Computed values

At the r2SCAN+rVV10 level, the reaction C2H3O2* + H* → AcOH at a full inhibitor layer of acetic acid (bound by AcOH + OH* → C2H3O2* + H2O; 3.4 per nm²) on a-SiO₂ (4.1 OH/nm²) (slab cell with a surface area of 1.45 nm²) (remark: one patch of a glass that a learned potential made; the slab has a lower form) shows a d(O–Si) of the new bond in the product of 1.79 Å.